Within DFT-PBE, cubic Co3Au (Pm-3m) is found to have a mean density of states in a window of roughly ±0.2 eV centred on EF of 1.013 states/eV per atom, an average Fermi velocity of 3.506 10⁵ m/s, a spin polarization P close to the Fermi level of -74.04 % and a maximum local spin moment of 1.786 μB.